DFT results

Ba2PaAs3 (C2/m) was studied in r2SCAN+rVV10 shifted to the HSE06 gap, where its refractive index n (λ → ∞) equals 3.34, its optical dielectric constant equals 11.1, its refractive index at a wavelength of 589 nm equals 3.14, its optical birefringence (λ → ∞) equals 0.157, its birefringence (λ = 589 nm) equals 0.202 and its direct absorption edge (α = 1 μm⁻¹) equals 1.28 eV.
Cr4O3F9 (P1) was studied in r2SCAN+U shifted to the HSE06 gap, where its refractive index n (λ → ∞) equals 2.21, its optical dielectric constant equals 4.89, its optical birefringence (λ → ∞) equals 1.001, its birefringence (λ = 589 nm) equals 1.234, its direct absorption edge (α = 1 μm⁻¹) equals 1.90 eV and its computed absorption onset energy minus bandgap equals 0.05 eV.
RbAgI4 (C2/m) was studied in r2SCAN+rVV10 shifted to the HSE06 gap, where its refractive index n (λ → ∞) equals 2.38, its optical dielectric constant equals 5.65, its optical birefringence (λ → ∞) equals 1.237, its birefringence (λ = 589 nm) equals 3.744, its direct absorption edge (α = 1 μm⁻¹) equals 2.06 eV and its computed absorption onset energy minus bandgap equals 0.10 eV.
Within r2SCAN+rVV10 shifted to the HSE06 gap, PbCd2Br6 (C2/m) is found to have a refractive index n (λ → ∞) of 2.07, an optical dielectric constant of 4.29, a refractive index at a wavelength of 589 nm of 2.15, an optical birefringence (λ → ∞) of 0.074, a birefringence (λ = 589 nm) of 0.084 and an Abbe number Vd of 20.